Compound  Case  Method  Remark  Average bond length d_avg in cation layer 7 counted from the face on the positive side of the polarization [angstrom]  Average bond length d_avg in cation layer 8 counted from the face on the positive side of the polarization [angstrom]
a free-standing (011) film of 8 cation layers cut from polar orthorhombic (Pca21) Hf0.5Zr0.5O2  polar axis c, Hf and Zr in alternate planes, with 1 × (O added as a peroxide) on each face per 37 Å² cell, faces named by its polarization as cut  r2SCAN+rVV10  not checked against measurements; the film left that phase as it relaxed, and what it became depends on the search  2.161  2.086